compound & symmetry & case & measured & functional & remark & electron effective mass m* [m_e] \\
\hline
Ag2BaSiTeS2Se & P1 & - & - & EV93 & - & 0.55 \\
CdMg7S6Se2 & P3m1 & +2% biaxial strain in the (0001) plane & - & DFT-r2SCAN & - & 0.30 \\
Zr2HfS3Se3 & R3 & - & - & rev-vdW-DF2 & - & 0.54 \\
VInO4 & I41/a & shear strain of +3% between the [100] and [001] directions & - & DFT-HSE06 & - & 1.01 \\
NaLiV2S4 & P-3m1 & on the lattice of NaLiTa2S4 & - & TM & - & 0.90 \\
Ca3PSb & Pmmn & - & - & GLLB-SC & - & 0.46 \\
C12H12N2Te2 & P-1 & at 2 GPa & - & HSE06+D3(BJ) & - & 0.86 \\
Mg2Be4SeTe5 & Cm & under an applied pressure of 3 GPa & - & BEEF-vdW & doubtful & 0.39 \\
Hf3Si3N8 & R3 & ε_biax = +1.5% in the (0001) plane & - & DFT-PBEsol & doubtful & 0.94 \\
K2SrTa2O7 & I4/mmm & -3% uniaxial strain along [110] & - & DFT-r2SCAN & - & 0.45 \\
C4H4Br2 & P-1 & at the lattice parameters of C4H4I2 & - & r2SCAN+D3(BJ) & - & 1.69 \\
Ca4H6BrCl & C2/m & +1.5% uniaxial strain along [010] & - & DFT-r2SCAN & doubtful & 0.60 \\
C4I4S3 & P-1 & - & - & DFT (LDA) & doubtful & 0.85 \\
C4H5F2NO2 & P21/c & - & - & HSE06+D3(BJ) & - & 2.38 \\
cadmoselite (CdSe) & - & shear strain of +4.5% between the [11-20] and [0001] directions & unstrained CdSe (P63mc): electron mass = 0.13 m_e (mean value) & PBEsol+D3(BJ) & - & 0.07 \\
Ge2TeS3 & C2 & +1% uniaxial strain along [010], other dimensions held & - & TASK & - & 1.17 \\
Zn6MgTe7 & R3m & +2.25% equibiaxial strain in (11-20), other strain components zero & - & DFT-r2SCAN & - & 0.11 \\
CS2 & P42/mnm & - & - & rVV10 & - & 1.02 \\
BaLi2SiO4 & I-42m & ε_biax = -1% in the (100) plane & - & DFT-PBEsol & - & 0.50 \\
RbTaP2O8 & C2/m & +1.5% uniaxial strain along [001], other dimensions held & - & EV93 & doubtful & 1.16 \\
AgTaO3 & C2/m & - & - & r2SCAN-L & - & 0.53 \\
In2Al3P2Sb3 & Cm & - & - & DFT-PBEsol & - & 0.08 \\
C4H4O2 & P21 & at 0.5 GPa & - & r2SCAN+D3(BJ) & - & 1.73 \\
alpha-PbO2-type MgH2 & - & uniaxially strained by +1.6% along [010] & - & vdW-DF-cx & - & 0.51 \\
MoWSSe3 & P21/m & under an applied pressure of 1 GPa & - & vdW-DF2 & - & 0.79 \\
WTiK2N4 & I-4 & - & - & DFT-PBEsol & - & 0.74 \\
PbSb2O6 & P-31m & -1.5% biaxial strain in the (0001) plane & - & DFT-r2SCAN & - & 0.40 \\
Ca5S4Se & C2/m & shear strain of +2.25% between the [001] and [010] directions & - & DFT-PBEsol & doubtful & 0.40 \\
NaSrRhF6 & P312 & +0.8% biaxial strain in the (0001) plane & - & DFT-HSE06 & doubtful & 4.20 \\
Nb2Li2Se3S & P3m1 & - & - & DFT-PBEsol & - & 0.50 \\
BiPbPO6 & P312 & - & - & LMBJ & - & 0.52 \\
Sn3STe2 & Cm & - & - & DFT-HSE06 & - & 0.13 \\